First-principles data

DFT (r2SCAN) run on Pr₂Co₂SiC in Immm finished: mean Bader charge (Pr) = 1.49 e, mean Bader charge (Co) = -0.50 e, mean Bader charge (Si) = -0.52 e, mean Bader charge (C) = -1.45 e
DFT (r2SCAN) run on LaPdAgGe₂ in I-4m2 finished: states at the Fermi level per eV per atom of its element (La 5d) = 0.52, states at the Fermi level per eV per atom of its element (La 4f) = 0.089, states at the Fermi level per eV per atom of its element (Pd 4d) = 0.25, states at the Fermi level per eV per atom of its element (Ag 4d) = 0.075, states at the Fermi level per eV per atom of its element (Ge 4s) = 0.041, states at the Fermi level per eV per atom of its element (Ge 4p) = 0.33
DFT (r2SCAN) run on HfCu₂Ag in Fm-3m finished: absorption of a small sphere in water (400 to 700 nm) = 22 μm²/μm³, absorption of a small sphere in water (700 to 1350 nm) = 6.3 μm²/μm³
r²SCAN+rVV10 run on C₁₀H₁₄MnN₈O₂ in P-1 finished: mean electron effective mass = 38.00 electron masses
DFT (r2SCAN) run on Tb₁₀Mn₁₃C₁₈ in I-43m finished: mean Bader basin volume (Tb) = 14.8 Å³, mean Bader basin volume (Mn) = 11.4 Å³, mean Bader basin volume (C) = 12.9 Å³
DFT (r2SCAN) run on La₂ScPd₄Ga₃ in P-4m2 finished: volume = 20.2 Å³ per atom
r²SCAN+U run on Li₄FeW₂SbO₁₂ in P1 finished: electron density of states mass = 0.87 m_e, effective density of conduction states at 300 K = 2e+19 per cm³, distance to the next conduction band of its spin = 0.22 eV, hole mass = 4.5 m_e, hole density of states mass = 7.1 m_e, effective density of valence states at 300 K = 4.8e+20 per cm³
DFT (r2SCAN) run on Au₇In₂Ga₂ in C2/m finished: mean Bader basin volume (Au) = 22.2 Å³, mean Bader basin volume (In) = 17.8 Å³, mean Bader basin volume (Ga) = 14.3 Å³
r²SCAN+rVV10 run on C₁₄H₈AgN₃O₃ in P-1 finished: elastic constant (C24) = 2.0 GPa, elastic constant (C25) = 0.7 GPa, elastic constant (C26) = 3.9 GPa, elastic constant (C34) = -2.4 GPa, elastic constant (C35) = -7.8 GPa, elastic constant (C36) = -1.6 GPa
r²SCAN+U run on AcMn₃Ga₄O₁₂ in Im-3 finished: electron density of states mass = 10 m_e, effective density of conduction states at 300 K = 8.5e+20 per cm³, distance to the next conduction band of its spin = 0.00 eV, hole mass = 4.1 m_e, hole density of states mass = 12 m_e, effective density of valence states at 300 K = 1.1e+21 per cm³
r²SCAN+rVV10 run on C15H18Br3ClO3 in C2 finished: electrons per atom (filled shells, C 2p) = 2.7, band centre from the valence band top (filled shells, C 2p) = -4.86 eV, electrons per atom (filled shells, H 1s) = 0.7, band centre from the valence band top (filled shells, H 1s) = -5.17 eV, electrons per atom (filled shells, O 2p) = 4.5, band centre from the valence band top (filled shells, O 2p) = -3.53 eV
r²SCAN+rVV10 run on C₆H₆BrFeNO₃S₂ in P2₁/c finished: mean Bader basin volume (Br) = 38.8 Å³